formula  system  theory  remark  pressure coefficient of the (0/-2) charge transition level with respect to the valence band edge [meV/GPa]  ∂(E_CBM − ε(0/-2))/∂P [meV/GPa]
rhombohedral perovskite LAO  complex of a Ca substitutional on La and a Mg substitutional on Al, lowest-energy configuration for each charge state  r2SCAN  rough, as the host's stress is far from linear; the pair may not be bound; one charge would lose its carrier to a band; not checked against measurements  -6  0